Simulation summary

Task: estimate the r2SCAN with HSE06 band edges result for Li on Ca's site in Ca2GeO4 in Pnma (site 4a at 0 0 0) (remark: further charges may be stable).
Answer: unpaired electrons (charge 0) 1 and unpaired electrons (charge -1) 0.00

Q: What does r2SCAN+rVV10 give for the (100) surface of C8H8BF2LiN2O4 in P21/m (ending in F (out of C2F) over B, O2F, 2 C, 2 H, 2 O, 2 H, 2 H, 2 C, Li, 2 C (out of C2F) and C2H2)?
A: The outer atoms move out from slab middle (F) is -0.01 Å.

Task: estimate the r2SCAN result for the (100) surface of Li2Tm3Ge3 in Cmcm (ending in Li2Tm3Ge3 over Li2Tm3Ge3).
Answer: outer atoms move out from slab middle (Li) 0.40 Å

Task: estimate the DD-RSH-CAM result for Mo on V's site in ScVO4 in Cmcm (remark: further charges may be stable).
Answer: transition level above valence band (+1/0) 4.82 eV and transition level below conduction band (+1/0) 1.43 eV